1. aqueous-phase scission of the hafnium–oxygen bond in Hf(OH)₂F-OHf(OH)₃ (a molecular model for HfO₂) by H₂O₂ (whose oxygen–oxygen bond stays intact), with 3 extra explicit water molecules and 1 M etchant, route where the new group first attaches to the metal: ωB97M-V/SMD//B3LYP-D4 (remark: this method missed its lab check; includes the metal's uptake of water; the metal may hold too few waters; forms with a further bridge, which can be much lower, were left out) complexation free energy at 25 °C (reactant complex minus separated reactants) -59.2 kJ mol⁻¹, relative Gibbs energy of intermediate 1 (bond intact, new group other than H2O on the metal center, 25 °C, separated reactants = 0) -80.8 kJ mol⁻¹, ΔG(IM2) relative to isolated reactants (bond unbroken, new metal-bound group other than H₂O, T = 25 °C) -120.0 kJ mol⁻¹, relative free energy of TS3 (2 H transfers, 25 °C, isolated reactants = 0) -62.4 kJ mol⁻¹, Gibbs energy ΔG at 25 °C of the third intermediate referenced to the separated reactants (uncleaved bond, new ligand other than water at the metal centre) -64.9 kJ mol⁻¹, Gibbs energy of the fourth intermediate relative to the separated reactants (with the bond whole and a new group other than water on the metal, 25 °C) -65.1 kJ/mol